First-principles data

With PBE0-D3(BJ), we obtain for gaseous Ga(OEt)3 an electric dipole moment of 0.41 D, an ε_HOMO of -7.79 eV, a computed E_LUMO − E_HOMO of 7.15 eV, a zero point energy of 554.2 kJ mol⁻¹, a standard-state entropy at 298 K of 499 J/(mol K) and a harmonic frequency of the strongest IR band of 1134 1/cm.
With ωB97M-V without VV10//ωB97X-D3(BJ), we obtain for gaseous GaMe(SiMe3) (name: methyl(trimethylsilyl)gallium) a μ of 0.86 D.
With ωB97X-D3(BJ), we obtain for gaseous Ru(CH3O)(EtCp) a dipole moment μ of 1.55 D.
With PBE0-D3(BJ), we obtain for gaseous IrF4 a dipole moment μ of 0.00 D, an ε_HOMO of -10.01 eV, a computed frontier orbital energy gap of 4.21 eV, a zero-point vibration energy of 23.8 kJ mol⁻¹ and a S_m° (T = 298 K) of 332 J/(mol K).